Computed values

Compound  Space group  Method  Result
Ca2VO4  Pbam  r2SCAN+U  electron density of states mass 9.7 m_e; effective density of conduction states at 300 K 7.6e+20 per cm³; distance to the next conduction band of its spin 0.00 eV; distance to the conduction bottom of the other spin 0.67 eV; hole mass 2.7 m_e; hole density of states mass 6.9 m_e
C3H6MnN4O4  Pca21  r2SCAN+rVV10 shifted to the HSE06 gap  refractive index at long wavelengths 1.65; electronic permittivity 2.71; refractive index at 589 nm 1.66; birefringence at long wavelengths 0.151; birefringence at 589 nm 0.160; Abbe number 54
GdYZr$_2$Sb$_2$  I4mm  r2SCAN+rVV10  plasma frequency 2.82 eV; rms Fermi velocity 3.54 ×10⁵ m/s; resistivity times mean free path 23.7 ×10⁻¹⁶ Ω m²; lowest plasma frequency 1.36 eV; highest plasma frequency 3.32 eV; resistivity times mean free path along best axis 17.3 ×10⁻¹⁶ Ω m²
Co$_4$Ni$_2$Ir$_3$  C2/m  r2SCAN meta-GGA  mean Bader charge (Co) 0.30 e; mean Bader charge (Ni) 0.08 e; mean Bader charge (Ir) -0.46 e